First-principles data

formula	symmetry	system	method	remark	result
cubic Ta3Mn	Pm-3n, cubic	neutral antisite manganese on the tantalum sublattice (Mn_Ta), Mn-rich environment, 32 atoms per supercell	hybrid DFT (HSE06)	doubtful: it includes the strain energy of another functional's geometry	ΔEf 2.67 eV
monoclinic Zr7C3N4	Cm, monoclinic	neutral carbon monovacancy (V_C) (site 2 of 3), supercell size: 42 atoms, reference: pure elements	PET-OMat-S (machine-learned potential)	-	ΔEf 1.56 eV
NaLiNb2Se4	P-3m1	-	DFT (PBEsol)	-	hole effective mass mh* harmonically averaged over directions 0.707 m0; isotropic shear modulus μ (Hill approximation) 46.96 GPa; aggregate Young's modulus Y (VRH) 115.6 GPa; elastic modulus C11 150.3 GPa; elastic modulus C12 41.61 GPa
monoclinic Hf2ZrS4Se2	C2, monoclinic	-	r2SCAN+D3(BJ)	-	ΔEf -1.78 eV/atom
Cd6STe5	C222	Sb substituting for Te (site 1 of 3), 1 in 20	DFT (r2SCAN)	-	substitution energy 1.80 eV
rhombohedral KScIn2Br6	R3, rhombohedral	substitutional lead impurity at the indium site (Pb_In) (site 2 of 2), on 1 of 6 sublattice sites	DFT-LDA	-	cell spin magnetic moment 0.985 Bohr magnetons; maximum site-projected spin moment 0.404 Bohr magnetons
hexagonal barium nickel trioxide (BaNiO3)	P63mc, hexagonal	-	PBEsol+DMFT	-	maximum PM-phase persistent d-shell moment 0.037 Bohr magnetons; highest instantaneous on-site magnetic moment of the d electrons 1.183 Bohr magnetons
Fe2Ni5	C2/c	(001) surface, 12.7 Å film	r2SCAN+rVV10	-	work function 4.41 eV
SnGeSe4	-	2D slab	WC	-	IP 5.86 eV
TaNi6Cu5	P2/m	(001) surface, 6.1 Å film	DFT (r2SCAN)	-	specific surface energy 1.83 J/m^2
orthorhombic Au3CuGa2	Pmmn, orthorhombic	(010)-oriented surface, 10.7 Å thick	DFT (r2SCAN)	-	N(E) within ~0.2 eV of EF 0.321 states/eV per atom
orthorhombic MgZnS2	Pmc21, orthorhombic	(010)-oriented surface, 20.3 Å thick	PET-OMAD-S+D3(BJ) (machine-learned potential)	-	specific surface energy 0.82 J/m^2
monoclinic scandium orthotantalate (ScTaO4)	P2/m, monoclinic	neutral tantalum monovacancy (V_Ta), supercell size: 24 atoms, reference: pure elements	optB88-vdW	doubtful: it includes the strain energy of another functional's geometry	ΔEf 13.84 eV
tetragonal MoCr3Rh4	I4/mmm, tetragonal	-	DFT-LDA	not the ground state	N(E) within ~0.2 eV of EF 0.838 states/eV per atom; DOS spin polarization near EF 5.57 %; maximum site-projected spin moment 0.539 Bohr magnetons
monoclinic zinc tin trioxide (ZnSnO3)	C2, monoclinic	-	rigid-ion Morse (force field)	-	cell volume per atom 16.6 Å^3/atom
tetragonal PdCu2In	P4/mmm, tetragonal	neutral indium monovacancy (V_In), supercell size: 32 atoms, reference: pure elements	DFT (PBEsol)	-	ΔEf 1.70 eV
monoclinic CoPdNi3	Cm, monoclinic	(010)-oriented surface, 6.4 Å thick	DFT (r2SCAN)	-	net spin moment 0.96 μB per atom
monoclinic Y3Sc2	C2/c, monoclinic	(001)-oriented surface, 12.4 Å thick	DFT-LDA	-	work function 3.27 eV
monoclinic PtSn2V2Se10	Cm, monoclinic	-	r2SCAN+rVV10	-	cell volume per atom 23.1 Å^3/atom
trigonal Ti2W	P-3m1, trigonal	neutral titanium monovacancy (V_Ti), 27-atom supercell	hybrid DFT (HSE06)	-	N(E) within ~0.4 eV of EF 0.946 states/eV per atom
tetragonal SrPt4Ga2	P42/mnm, tetragonal	-	MACE-MPA-0 (machine-learned potential)	-	cell volume per atom 18.1 Å^3/atom
orthorhombic Pt5Ni	Cmmm, orthorhombic	(010)-oriented surface, 11.6 Å thick	DFT (r2SCAN)	-	computed electronic band gap 0.00 eV
hexagonal PtAg15	P-6m2, hexagonal	neutral carbon in an interstitial position (C_i), Pt-rich environment, 32 atoms per supercell	SG4	doubtful: it includes the strain energy of another functional's geometry	ΔEf 3.13 eV
PbFAt	-	substitutional germanium impurity at the lead site (Ge_Pb) in a sheet, on 1 of 8 sublattice sites	DFT (r2SCAN)	doubtful	IP 6.02 eV